Calculated properties

With PBEsol, we obtain for diffusion of Co along the Σ9 (221)[11̄0] symmetric tilt grain boundary of fcc Cu (remark: the same calculation in r2SCAN missed its lab check) a migration barrier of the pair of substitutional Co and a vacancy on Cu sites (along [1-10]) of 0.28 eV, a migration barrier of the pair of substitutional Co and a vacancy on Cu sites (along [11-4]) of 0.28 eV, a migration barrier of the Co interstitial or interstitialcy (along [1-10]) of 0.58 eV and a migration barrier of the Co interstitial or interstitialcy (along [11-4]) of 0.58 eV.